Computed values

trigonal ordered Mg₀.₃₇₅Zn₀.₆₂₅O (P3m1), +3% strain along [11̄00], no Poisson relaxation; SevenNet-0 (machine-learned potential); strain energy 6.341 meV/atom; axial stress under uniaxial loading (tensile positive) 5.447 GPa
rhombohedral Bi₂Te₃ (dibismuth tritelluride) (R3̄m), (0001) biaxial strain, ε = +2%; PBE+D3(BJ); strain energy 4.825 meV/atom; ⟨σ∥⟩ (tension positive) 1.190 GPa
rhombohedral InGa₆As₇ (R3m), (112̄0) biaxial strain, ε = +1.6%; GGA-PBEsol; strain energy 4.903 meV/atom; ⟨σ∥⟩ (tension positive) 2.147 GPa
VSnSe4, sheet, -1% uniaxial strain in its plane, at right angles to a shortest lattice vector; SevenNet-l3i5 (machine-learned potential); strain energy 0.483 meV/atom; σ2D (uniaxial, tensile positive) -0.400 N/m
tetragonal GaBP₂ (P4̄m2), (001) biaxial strain, ε = -1%; GGA-PBEsol; strain energy 2.208 meV/atom; ⟨σ∥⟩ (tension positive) -2.318 GPa
hexagonal Ti₆BSi₂ (P6̄2m), +3% biaxial (0001) strain at constant perpendicular cell length; PET-OMAD-S (machine-learned potential); strain energy 26.29 meV/atom; ⟨σ∥⟩ (tension positive) 9.069 GPa
monoclinic PbCd₅S₂Se₄ (Cm), -0.75% [010] uniaxial strain; GGA-PBEsol; strain energy 0.239 meV/atom; axial stress under uniaxial loading (tensile positive) -0.293 GPa
HfO2 (P42/nmc), +2% biaxial strain in the (110) plane, other dimensions held; GGA-PBEsol (remark: doubtful); strain energy 11.75 meV/atom
monoclinic ordered Mg₀.₅Zn₀.₅O (Cm), (001) biaxial strain, ε = -3%; PET-MAD-S 1.6+D3(BJ) (machine-learned potential); strain energy 14.71 meV/atom; ⟨σ∥⟩ (tension positive) -6.972 GPa
orthorhombic ordered Ge₀.₅Si₀.₅O₂ (Cmmm), +2% [010] uniaxial strain; PET-MAD-S 1.6 (machine-learned potential); strain energy 5.142 meV/atom; axial stress under uniaxial loading (tensile positive) 9.282 GPa
rocksalt lithium chloride (Fm3̄m), +2% biaxial (110) strain at constant perpendicular cell length; DFT-LDA; strain energy 3.645 meV/atom; ⟨σ∥⟩ (tension positive) 1.816 GPa
GeCrTe₃, freestanding sheet, in-plane εxx = εyy = +1%; MACE-MPA-0 (machine-learned potential); strain energy 1.704 meV/atom; average in-plane stress σ2D (+ tensile, − compressive) 0.639 N/m